Calculated properties

According to HSE06-D3(BJ)//r2SCAN+rVV10, the reaction SiH3(NiPr2) → SiH3* + NiPr2* (dissociative adsorption) on clean GaAs(110) (1.35 nm² cell) (remark: r2SCAN+rVV10 missed its lab check on barriers; a higher saddle may lie on the way) has an activation barrier relative to the adsorbed state of 1.32 eV, a transition-state energy relative to the separated reactants of 0.32 eV, an energy barrier of the reverse step of 1.01 eV and an overall barrier height, largest energy difference between any state and a later, higher one of 1.32 eV.
According to ωB97M-V/SMD//B3LYP-D4 with no outer waters, [Fe(CH2N5)(CH3N5)(OH)2(H2O)2] in water (octahedral, sextet, ligand bound by 2 ring N, protonated at ring N; ligand, in any protonation state: 5-aminotetrazolate) has an orbital energy of the HOMO of -8.671 eV, a lowest unoccupied molecular orbital (LUMO) energy (state may be diffuse) of -0.616 eV, a ΔG_solv (implicit solvent) of -203.5 kJ/mol and a net dipole moment of 17.46 D.
According to r2SCAN on r2SCAN+rVV10 geometries, a free-standing ZrO2 slab (parent phase: monoclinic P21/c, orientation: (001), cation layers: 6) (2×1 cell, bare, doped with 1 Y for Zr and 1 interstitial H per 54 Å² cell, dopants in the second cation layer) (remark: the same calculation in r2SCAN+rVV10 missed its lab check) has a dopant segregation energy E_seg referenced to the film's middle layers (negative when segregation is favoured) of -0.685 eV per Y.
At the r2SCAN+rVV10 level, the reaction W(CO)5* → W(CO)4* + CO* (further dissociation; following W(CO)6 → W(CO)5* + CO*; the grafted W is bonded to four Ta of the surface) on uncovered Ta(110) surface (1.23 nm² cell) (remark: the starting surface has a lower form) shows a transition-state interatomic distance of the W–C bond broken in the reaction of 2.92 Å and a lower bound on the TS imaginary frequency of 111 cm^-1.
At the DFT (r2SCAN) level, a C dangling bond back-bonded to three Si atoms near the Al2O3/4H-SiC(0001) interface (0.9 Å into the 4H-SiC from interface 2, the C face, (000-1), of 4H-SiC against Al2O3, total charge +1, reaction: among the atoms of C-H + H on an anion, a step that breaks C-H, C-Al, O-Al and O-H and forms C-H, C-H, O-Al, Al-O, O-Al, Al-H and Al-O) (remark: one path at one site in one model; a more direct path may be much lower; only H's modes are counted; not checked against measurements) shows a ΔZPE of the forward barrier for H of -0.207 eV, a ΔE_ZPE‡ (forward, D) of -0.146 eV, a ZPVE correction to the reverse reaction barrier with H of -0.188 eV, a ZPVE correction to the reverse reaction barrier with D of -0.133 eV, a change in reaction energy due to zero-point energy, for hydrogen of -0.019 eV and a ZPE correction to the reaction energy (D) of -0.013 eV.
At the r2SCAN-D4//ωB97X-D3(BJ) level, the gas-phase dissociative ionization e⁻ + ZrCl(NMe2)2 → ZrCl(NMe2) + NMe2⁺ (rearranged) + 2 e⁻ (remark: not checked against measurements; a ground state's spin is unsure) shows a thermochemical threshold E_th(0 K) of 9.81 eV.
According to r2SCAN+rVV10//rev-vdW-DF2, loss of one I from adsorbed SiI3OC(CH3)(CHC(CH3)(O)) to adsorbed SiI2OC(CH3)(CHC(CH3)(O)) plus adsorbed I on Ni/Si-terminated NiSi(010) in the b < a < c setting (remark: the same calculation in rev-vdW-DF2 missed its lab check; a lower, chelated state may have been missed; the barrier may be too low, as DFT didn't follow the whole path; it probably has a faster way to split) has a barrier height from the adsorbed reactant to the transition state of 0.36 eV.
According to HSE06 on r2SCAN geometries, an In atom (bonded to 6 O; 2.71 Å from the defect) at interstitial H (charge +1; as a hydroxyl; nearest metals In at 2.5 Å, In at 2.5 Å, In at 2.6 Å, In at 2.7 Å and In at 3.5 Å) in amorphous ternary oxide containing indium and zinc in a mole ratio of 1 to 2 (remark: such values missed their lab check, which had only other elements; a learned potential made the glass; includes a lasting rearrangement of the glass; the sign means little, as η is near 1) has an indium-115 quadrupolar coupling C_Q of 159 MHz.
At the r2SCAN + transition-state theory with a kT/h prefactor level, an O vacancy near the interface of Al2SiO5 on GaN(0001) (0.8 Å into the amorphous Al2SiO5 from interface 1, the Ga face, (0001), of GaN against Al2SiO5, total charge +2, reaction: H in the O vacancy + H on a nearby anion → the vacancy + H2) (remark: one path at one site in one model; not checked against measurements) shows a decadic logarithm of the ZPVE-corrected rate constant of the reverse reaction in s⁻¹ at 125 °C of 9.4 and a decadic logarithm of the ZPVE-corrected rate constant of the reverse reaction in s⁻¹ at 400 °C of 11.1.
At the transition-state theory on RPBE with r2SCAN+rVV10's prefactor level, the Cu monomer on Al(111) with a quarter of the first-layer atoms replaced by Ag (remark: not checked against measurements; the added element's arrangement is assumed; the prefactor is assumed, and may be tenfold off) shows a rate per path of the adatom exchange mechanism with a surface-layer atom at 25 °C of 74000 s⁻¹, a rate per path of the adatom exchange mechanism with a surface-layer atom at 100 °C of 2.4e+06 s⁻¹, a rate per path of the adatom exchange mechanism with a surface-layer atom at 250 °C of 1.3e+08 s⁻¹ and a rate per path of the adatom exchange mechanism with a surface-layer atom at 400 °C of 1.2e+09 s⁻¹.
According to ωB97M-V//ωB97X-D3(BJ), the protolytic ligand exchange Ti(CH3CH(CH3)O)4 + HCl → Ti(CH3CH(CH3)O)3Cl + CH3CH(CH3)OH in the gas phase (remark: this method missed its lab check on transition metals' reaction enthalpies) has a ΔH_rxn at 298 K of -27.0 kJ/mol, a reaction Gibbs energy Δ_rG at 100 °C and 1 bar of -41.3 kJ/mol, a reaction Gibbs energy Δ_rG at 200 °C and 1 bar of -45.8 kJ/mol, a reaction Gibbs energy Δ_rG at 300 °C and 1 bar of -50.2 kJ/mol and a reaction Gibbs energy Δ_rG at 400 °C and 1 bar of -54.8 kJ/mol.
According to r2SCAN (VASP), interstitial Au at the intrinsic stacking fault on (111) in Si (Fd-3m) (charge +1, relative to its lowest site in the bulk) (remark: not checked against measurements) has an E_seg (0.0 Å from the fault midplane, coordinated by 6 Si) of -0.310 eV, a site energy at 1.6 Å from the fault center with 6 Si neighbors (lower of 2 distinct values) of -0.038 eV, a site energy at 1.6 Å from the fault center with 6 Si neighbors (higher of 2 distinct values) of 0.042 eV, an E_seg (3.0 Å from the fault midplane, coordinated by 6 Si) of -0.138 eV, an E_seg (4.4 Å from the fault midplane, coordinated by 10 Si) of 0.152 eV and an E_seg (4.7 Å from the fault midplane, coordinated by 6 Si) of -0.020 eV.
At the optB88-vdW//rev-vdW-DF2 level, the reaction Ti(CH3)2Cp2* → Ti(cyclo[CCHCHCHCH])(CH3)2(Cp)* + H* on Si-terminated C54-TiSi2(111) precovered with 13.2 H per nm² (1.82 nm² cell) (remark: the same calculation in rev-vdW-DF2 missed its lab check on clean surfaces' barriers; the layer has a lower arrangement that the search missed; the surface itself rearranges; counts from the reactant's rearranged layer; the top may be too high, as its layer is in a higher form than the reactant's; the search may have missed a lower arrangement of the layer; may include a further rebuilding of the surface) shows a TS energy vs. gas-phase reactant of 0.91 eV and a change in transition-state energy from the clean surface, with both energies relative to the gas of 0.58 eV.
At the rev-vdW-DF2 on r2SCAN+rVV10 geometries level, one C atom on free-standing graphene with a divacancy rebuilt as three pentagons and three heptagons (remark: r2SCAN+rVV10 missed the one such barrier measured; bonds of the sheet break open; may not be converged; only between two bound sites, not for getting free; leaving the opening costs more; changing places with one of the sheet's atoms may be far easier; partly strain, at r2SCAN+rVV10's lattice constant) shows an E_a for sheet penetration from the landing site of 0.53 eV.
At the r2SCAN+rVV10 on rescaled r2SCAN geometries level, the bound S–vacancy pair, with the vacancy on the W site, in tungsten disilicide (I4/mmm) (S next to 5 Si, including the vacancy's formation, S taken from S2 gas, removed W referred to the pure element) (remark: not checked against measurements; vacancy energies converge slowly with the cell's size in this crystal) shows an energy of solution ΔE_sol (ZPE not included) of 4.54 eV and an energy of solution corrected for zero-point vibrations using r2SCAN frequencies of 4.57 eV.
At the DD-PBE0 on HSE06 geometries level, a defect pair of Ga replacing Mg and N replacing O in magnesium oxide (charge -1, spin 1/2, about C4v symmetry, nucleus: Mg with 6 O at 2.02 to 2.11 Å, 4.24 Å from the atom with the most spin, mean of 4 alike) (remark: this charge is never the stable one; the isotropic part lacks core polarization) shows a ²⁵Mg Fermi contact term a_iso of -5.88 MHz and an anisotropic ²⁵Mg hyperfine coupling constant b (A∥ = a + 2b) of -0.28 MHz.